Task: estimate the ωB97X-D3(BJ) result for gaseous IrHCl3⁻ (singlet, anion of: trichlorohydridoiridium).
Answer: ∠(Cl–Ir–H)_max 96 deg